At the r²SCAN+rVV10 level, an O atom (bonded to Mo, and to 2 Ru of the surface) of intact adsorbed MoO2Cl2 on Ru(0001) surface with a 1/4 ML p(2×2) oxygen adlayer in hcp hollow sites (adsorption density 0.99 nm⁻²) (remark: at best metastable, as a reacted form is lower) shows a bond length O-Mo of 1.91 Å, a bond length O-Ru (to the surface) of 2.16 Å and a height above the adsorbate-free surface's top heavy atom of 0.6 Å.
At the r²SCAN+rVV10 level, the reaction [C4H7O2]* + Ru(EtCp)2 → EtCp* + [C4H7O2]Ru(EtCp) (Ru(EtCp)2 = bis(ethylcyclopentadienyl)ruthenium) at a full inhibitor layer of butanoic acid (bound by nPrCOOH + OH* → C4H7O2* + H2O; 3.4 per nm²) on amorphous SiO2 with 4.1 OH per nm² (1.45 nm² cell) (remark: not checked against measurements; one patch of a glass that a learned potential made; the separated products may be too high; the slab has a lower form) shows a reaction energy (from the separated reactants to the separated products) of 3.22 eV.
According to harmonic transition-state theory on r²SCAN+rVV10//rev-vdW-DF2, SiH2F* → SiHF* + H* on Si/Ti-terminated Ti5Si3(0001) (remark: the same calculation in rev-vdW-DF2 missed its lab check on barriers; run without spin, with rev-vdW-DF2's change with spin added; the program warned about an electronic state) has a log10 of the forward rate constant in s⁻¹ (200 °C) of 6.6, a log10 of the forward rate constant in s⁻¹ (300 °C) of 7.8, a log10 of the forward rate constant in s⁻¹ (400 °C) of 8.5 and a log10 of the backward rate constant in s⁻¹ (300 °C, per site at unit coverages) of 1.7.
According to r²SCAN, WSi2 (I4/mmm, No. 139) (C11b structure, uniaxial [100] tension superimposed on a constant hydrostatic tensile stress of 2 GPa, other stress components relaxed, stress and strain relative to the hydrostatic state) (remark: past the first instability in r2SCAN) has a transverse strain (along [010], at 15% tensile strain) of -3.4 %, a transverse strain (along [010], at 15.6% tensile strain) of -3.7 %, a transverse strain (along [010], at 16.2% tensile strain) of -4.0 %, a transverse strain (along [010], at 16.9% tensile strain) of -4.5 % and a transverse strain (along [010], at 17.5% tensile strain) of -5.1 %.
At the HSE06 ΔSCF on r²SCAN geometries level, an O atom (of a hydroxyl; neighbours In at 2.11 Å (which has 5 O), Zn at 2.17 Å (4 O), Zn at 2.19 Å (4 O); H at 0.973 Å; 0.97 Å from the defect) at interstitial H (charge +1; as a hydroxyl; nearest metals In at 2.6 Å, Zn at 2.7 Å, Zn at 2.7 Å, Zn at 2.7 Å and Ga at 3.3 Å) in a-InGaZnO4 at a low density of 5.24 g/cm³ (remark: a learned potential made the glass; without the cell's charged background, about 0.2 eV higher per unit of positive charge) shows a core-level O 1s binding-energy shift (relative to its element's mean in the defect-free film) of 2.06 eV.
According to transition-state theory on r²SCAN+rVV10, the reaction Si-H + H2O → Si-OH + H2 of one molecule with one Si-H bond in hydrogenated amorphous silicon carbonitride (a-SiCN:H, 39 at.% H, Si36N22C28H54 cell) (for one reaction site picked to give a low-energy transition state, where H bonded to 1 Si is displaced from Si bonded to 1 H, 2 N and 1 C, breaking a 1.49 Å bond) (remark: not checked against measurements; the glass is a bond-switching model; other bonds change too; rough, as the saddle's unstable mode wasn't resolved; no tunnelling or back reaction) has a log10 of the prefactor in s⁻¹ (including the zero-point term, 25 °C) of 12.1, a log10 of the rate constant in s⁻¹ (once the molecule is beside the bond, 400 °C) of -0.1, a log10 of the rate per bond in s⁻¹ (in equilibrium with the gas at 1 bar, 400 °C) of -2.5, a log10 of the prefactor in s⁻¹ (including the zero-point term, 400 °C) of 11.2, a log10 of the rate constant in s⁻¹ (once the molecule is beside the bond, 900 °C) of 4.5 and a log10 of the rate per bond in s⁻¹ (in equilibrium with the gas at 1 bar, 900 °C) of 1.3.
At the TASK level, near-interface N vacancy in Si4O5N2/Si(001) (z = 0.4 Å into a-Si4O5N2 (z = 0 at interface 1), bonding neighbors: 3 Si) (remark: one site in one model; the defect moves or rebonds away from this site; the same calculation in HSE06 missed its lab check) shows an effective correlation energy U (charge 0) of 0.64 eV.
At the r²SCAN + defect scattering theory level, F on Al's site in IrAl (Pm-3m) (remark: not checked against measurements; may not be converged with the cell's size; spin-orbit coupling would change it) shows a residual resistivity in the dilute limit of 13.0 μΩ cm per at.%.
According to r²SCAN+rVV10, SiHMe3 adsorbed on bare TiN(100) (not dissociated, surface concentration 0.86E14 cm-2) has a deformation energy of the surface of 0.02 eV, a deformation energy of the adsorbate of 0.06 eV, an interaction energy of the deformed adsorbate and surface of -0.81 eV and a nonlocal dispersion term of the adsorption energy of -0.39 eV.
At the GGA-PBEsol level, Pca2₁ HfO2 with 6.25% Be on cation sites, compensated by vacancies on 3.12% of O sites (zero external stress, random alloy modelled by one Hf30Be2O62 SQS) shows a mean static permittivity (at fixed strain) of 22.2, a static permittivity along the long axis a (at fixed strain) of 19.4, a static permittivity along b (at fixed strain) of 23.8 and a static permittivity along the polar axis c (at fixed strain) of 23.5.
According to ωB97M-V//ωB97X-D3(BJ), the gas-phase dissociative ionization e⁻ + SnMe(OMe)3 → Sn(OMe)3⁺ + CH3 + 2 e⁻ (remark: not checked against measurements) has a thermochemical threshold energy at 0 K of 10.52 eV.
According to ωB97M-V//ωB97X-D3(BJ), the gas-phase dissociation iPr-fmd⁻ → (CH3)2CHNCHNC(CH3)2⁻ + H (parent molecule: the neutral radical of the N,N'-diisopropylformamidinato ligand) (remark: not checked against measurements) has a dissociation energy at 0 K of 3.51 eV.